DFT results

optB88-vdW gives C15 NaPt2 (Fd-3m) a heat of formation of -0.4 eV atom⁻¹.